DFT results

compound	case	functional	remark	result
amorphous-phase InGaZnO4	10 non-hydroxyl O atoms (those within 4 Å of the defect) at interstitial H (charge -1; as a hydroxyl; nearest metals Ga at 2.5 Å, Ga at 2.5 Å, Zn at 2.6 Å, Zn at 3.0 Å and In at 3.3 Å)	r2SCAN	not checked against measurements; a learned potential made the glass; it may ionize in a larger cell; metals trap two of the electrons, and in HSE06 such forms are almost never as stable as charge +1; includes a lasting rearrangement of the glass; without the cell's charged background, about 0.2 eV higher per unit of positive charge	mean initial-state O 1s binding-energy shift (relative to the same atoms without the defect) -0.30 eV
amorphous In-Ga-Zn oxide (In:Ga:Zn = 5:1:6)	11 non-hydroxyl O atoms (those within 4 Å of the defect) at interstitial H (charge -1; as a hydroxyl; nearest metals In at 2.2 Å, Zn at 2.4 Å, Zn at 2.5 Å, In at 2.5 Å and In at 2.9 Å)	r2SCAN	not checked against measurements; a learned potential made the glass; metals trap two of the electrons, and in HSE06 such forms are almost never as stable as charge +1; includes a lasting rearrangement of the glass; without the cell's charged background, about 0.2 eV higher per unit of positive charge	mean initial-state O 1s binding-energy shift (relative to the same atoms without the defect) 0.06 eV
amorphous In-Ga-Zn-O (In:Ga:Zn = 2:2:1)	12 non-hydroxyl O atoms (those within 4 Å of the defect) at interstitial H (charge +1; as a hydroxyl; nearest metals In at 2.4 Å, In at 2.6 Å, Ga at 2.7 Å, In at 3.1 Å and In at 3.3 Å)	r2SCAN	not checked against measurements; a learned potential made the glass; includes a lasting rearrangement of the glass; without the cell's charged background, about 0.2 eV higher per unit of positive charge	mean initial-state O 1s binding-energy shift (relative to the same atoms without the defect) 0.08 eV
amorphous In-Ga-Zn-O (In:Ga:Zn = 4:2:3)	12 O atoms (those within 4 Å of the defect) at an O vacancy holding one H (charge +1; as H on metal; the missing O was bonded to 2 In and 1 Zn; nearest metals In at 2.0 Å, Zn at 2.1 Å, In at 2.1 Å, Ga at 3.5 Å and In at 3.5 Å)	r2SCAN	not checked against measurements; a learned potential made the glass; without the cell's charged background, about 0.2 eV higher per unit of positive charge	mean initial-state O 1s binding-energy shift (relative to the same atoms without the defect) 0.19 eV
amorphous Al2O3 layer between (110)-oriented tungsten electrodes with an additional 6.2 oxygen atoms per square nanometre	model's 3 O atoms bonded to two Al in the amorphous Al2O3 in a stack	PBEsol on r2SCAN geometries	atoms' shifts narrowly missed their lab check; one small model of the interface; the stack has a lower, rebuilt form; the shift's zero is unsure by a few tenths of an eV	mean initial-state O 1s binding-energy shift (relative to the mean line 3 to 5.5 Å from the metal in the amorphous Al2O3) -1.16 eV; lowest initial-state O 1s binding-energy shift (relative to the mean line 3 to 5.5 Å from the metal in the amorphous Al2O3) -1.71 eV; highest initial-state O 1s binding-energy shift (relative to the mean line 3 to 5.5 Å from the metal in the amorphous Al2O3) -0.81 eV
amorphous In-Ga oxide (In:Ga = 1:1)	108 O atoms, defect-free, quenched sample 2	r2SCAN	not checked against measurements; a learned potential made the glass	mean initial-state O 1s binding-energy shift (of the 9 bonded to 3 Ga, relative to the mean of all) 0.36 eV; mean initial-state O 1s binding-energy shift (of the 34 bonded to 2 In and 1 Ga, relative to the mean of all) -0.25 eV; mean initial-state O 1s binding-energy shift (of the 20 bonded to 2 In and 2 Ga, relative to the mean of all) 0.15 eV; mean initial-state O 1s binding-energy shift (of the 5 bonded to 3 In, relative to the mean of all) -0.41 eV; mean initial-state O 1s binding-energy shift (of the 20 bonded to 3 In and 1 Ga, relative to the mean of all) 0.16 eV; mean initial-state O 1s binding-energy shift (of the 16 bonded to 1 In and 2 Ga, relative to the mean of all) -0.02 eV
amorphous In-Ga-Zn oxide (In:Ga:Zn = 1:1:4)	13 non-hydroxyl O atoms (those within 4 Å of the defect) at interstitial H (charge +1; as a hydroxyl; nearest metals Ga at 2.4 Å, Zn at 2.6 Å, In at 2.6 Å, Ga at 3.1 Å and Ga at 3.5 Å)	r2SCAN	not checked against measurements; a learned potential made the glass; without the cell's charged background, about 0.2 eV higher per unit of positive charge	mean initial-state O 1s binding-energy shift (relative to the same atoms without the defect) 0.14 eV
amorphous In-Ga-Zn-O (In:Ga:Zn = 5:1:3)	14 non-hydroxyl O atoms (those within 4 Å of the defect) at interstitial H (charge +1; as a hydroxyl; nearest metals Zn at 2.4 Å, In at 2.6 Å, Ga at 2.6 Å, In at 2.8 Å and In at 3.1 Å)	r2SCAN	not checked against measurements; a learned potential made the glass; without the cell's charged background, about 0.2 eV higher per unit of positive charge	mean initial-state O 1s binding-energy shift (relative to the same atoms without the defect) 0.13 eV
amorphous In-Ga-Zn-O (In:Ga:Zn = 1:3:2)	10 non-hydroxyl O atoms (those within 4 Å of the defect) at interstitial H (charge +1; as a hydroxyl; nearest metals Zn at 2.4 Å, In at 2.4 Å, Zn at 2.5 Å, Zn at 2.7 Å and Zn at 2.7 Å)	r2SCAN	not checked against measurements; a learned potential made the glass; without the cell's charged background, about 0.2 eV higher per unit of positive charge	mean initial-state O 1s binding-energy shift (relative to the same atoms without the defect) 0.21 eV
amorphous In-Ga-Zn-O (In:Ga:Zn = 3:1:2)	12 O atoms (those within 4 Å of the defect) at an O vacancy holding one H (charge +1; as H on metal; the missing O was bonded to 3 In and 1 Zn; nearest metals Zn at 2.0 Å, In at 2.2 Å, In at 2.5 Å, In at 2.5 Å and In at 3.6 Å)	r2SCAN	not checked against measurements; a learned potential made the glass; without the cell's charged background, about 0.2 eV higher per unit of positive charge	mean initial-state O 1s binding-energy shift (relative to the same atoms without the defect) 0.18 eV
amorphous indium gallium oxide with an atomic In:Ga ratio of 1:5	12 non-hydroxyl O atoms (those within 4 Å of the defect) at interstitial H (charge +1; as a hydroxyl; nearest metals Ga at 2.4 Å, Ga at 2.6 Å, In at 2.7 Å, Ga at 2.9 Å and Ga at 3.6 Å)	r2SCAN	not checked against measurements; a learned potential made the glass; without the cell's charged background, about 0.2 eV higher per unit of positive charge	mean initial-state O 1s binding-energy shift (relative to the same atoms without the defect) 0.09 eV
amorphous gallium zinc oxide with an atomic Ga:Zn ratio of 1:5	11 O atoms (those within 4 Å of the defect) at interstitial H (charge -1; as H on metal; nearest metals Zn at 1.6 Å, Zn at 1.7 Å, Zn at 2.2 Å, Zn at 2.8 Å and Zn at 3.2 Å)	r2SCAN	not checked against measurements; a learned potential made the glass; usually not the lowest form at this charge; includes a lasting rearrangement of the glass; without the cell's charged background, about 0.2 eV higher per unit of positive charge	mean initial-state O 1s binding-energy shift (relative to the same atoms without the defect) -0.14 eV